First-principles data

DFT-r2SCAN gives Ti3Ir2Au3 [P-62m] a free-carrier plasma energy without interband screening of 2.84 eV, a minimum principal-axis bare plasma energy ħω_p,min of 2.49 eV, a lowest plasmon frequency of 11.69 eV, a solar absorptivity of the opaque material of 43 %, a visible light transmission (VLT) through a 10 nm film of 19 % and a spectral width of the indefinite-permittivity range of 0.00 eV. DFT-r2SCAN predicts that V5B2As [I4/mcm] has a free-carrier plasma energy without interband screening of 2.78 eV, a minimum principal-axis bare plasma energy ħω_p,min of 2.70 eV, a lowest plasmon frequency of 22.52 eV, a solar absorptivity of the opaque material of 43 %, a visible light transmission (VLT) through a 10 nm film of 22 % and a spectral width of the indefinite-permittivity range of 0.00 eV. DFT-r2SCAN gives TaPdGe [Pnma] a free-carrier plasma energy without interband screening of 3.03 eV, a minimum principal-axis bare plasma energy ħω_p,min of 2.67 eV, a lowest plasmon frequency of 19.95 eV, a solar absorptivity of the opaque material of 48 %, a visible light transmission (VLT) through a 10 nm film of 23 % and a spectral width of the indefinite-permittivity range of 0.00 eV. r²SCAN+rVV10 predicts that Sr2MgAg3Sb4 [P-4m2] has a free-carrier plasma energy without interband screening of 4.32 eV, a minimum principal-axis bare plasma energy ħω_p,min of 0.35 eV, a lowest plasmon frequency of 11.94 eV, a solar absorptivity of the opaque material of 53 %, a visible light transmission (VLT) through a 10 nm film of 31 % and a spectral width of the indefinite-permittivity range of 0.98 eV. DFT-r2SCAN predicts that Mg7Pd [R-3m] has a free-carrier plasma energy without interband screening of 6.34 eV, a minimum principal-axis bare plasma energy ħω_p,min of 5.93 eV, a lowest plasmon frequency of 11.32 eV, a plasmonic FOM (−Re ε/Im ε) at 633 nm of 1.5, a solar absorptivity of the opaque material of 20 % and a visible light transmission (VLT) through a 10 nm film of 20 %. DFT-r2SCAN gives TiCrC [P-62m] a free-carrier plasma energy without interband screening of 2.08 eV, a minimum principal-axis bare plasma energy ħω_p,min of 2.01 eV, a lowest plasmon frequency of 12.87 eV, a solar absorptivity of the opaque material of 45 %, a visible light transmission (VLT) through a 10 nm film of 15 % and a spectral width of the indefinite-permittivity range of 0.00 eV. DFT-r2SCAN predicts that ScWRh6 [P4/mmm] has a free-carrier plasma energy without interband screening of 5.42 eV, a minimum principal-axis bare plasma energy ħω_p,min of 5.19 eV, a lowest plasmon frequency of 9.81 eV, a plasmonic FOM (−Re ε/Im ε) at 633 nm of 0.09, a solar absorptivity of the opaque material of 34 % and a visible light transmission (VLT) through a 10 nm film of 10 %. DFT-r2SCAN predicts that Y2VRu3 [P6_3/mmc] has a free-carrier plasma energy without interband screening of 2.68 eV, a lowest plasmon frequency of 10.36 eV, a plasmonic FOM (−Re ε/Im ε) at 633 nm of 0.06, a solar absorptivity of the opaque material of 36 %, a visible light transmission (VLT) through a 10 nm film of 15 % and a spectral width of the indefinite-permittivity range of 0.00 eV.